Calculated properties

- monoclinic Cd7S2Se3Te2 (space group #8), tellurium-site chlorine (site 1 of 2), 1-in-6 replacement: DFT-r2SCAN energy of substitution -0.11 eV
- CdInSbSe, (11-20)-oriented film, film thickness ~9 Å, plane indexed on the ordered lattice, Bi replacing the outermost Sb atoms: DFT-HSE06 calculated energy gap 1.71 eV
- orthorhombic RhNiCu2Al4 (space group #38): DFT-HSE06 N(E) within ~0.4 eV of EF 0.251 states/eV per atom
- monoclinic SnSi2GeSe8 (space group #5): DFT-r2SCAN elastic Debye temperature θD 189.5 K
- tetragonal RbSn2Cl5 (space group #140): mBEEF (remark: doubtful: it includes the strain energy of another functional's geometry) enthalpy of formation -1.42 eV atom⁻¹
- rhombohedral ZnAlPS(11-20) slab (space group #160), slab thickness = 17.2 Å: HISS E_vac − E_VBM 6.63 eV
- cubic Cs2MnZnF6 (space group #225), zinc-site indium, 1-in-4 replacement: r2SCAN+rVV10 max. atomic spin moment ms 4.464 μB
- monoclinic VAu(010) slab (space group #11), slab thickness = 4.1 Å: DFT-r2SCAN workfunction 4.37 eV